Computed values

Within HSE06, interstitial Ni (Ni$_{i}$) in Ga$_{3}$AlP$_{4}$ (P$\bar{4}$3m, cubic) (an ordered alloy) (remark: a lower state may be missing; this method missed its lab check on levels) is found to have a zero-phonon line for electron capture in charge state +1 of 1.29 eV, a Franck-Condon shift d$_{FC}$ for capture of an electron by a center of charge +1 of 0.19 eV, an avg. phonon energy (e⁻ capture at q = +1) of 27 meV, a S (Huang–Rhys, lower bound) for e⁻ capture at q = +1 of 7.1, a classical nonradiative multiphonon (NMP) barrier for electron capture in charge state +1 of 1.54 eV and an emission peak energy for radiative electron capture in charge state +1 of 1.09 eV.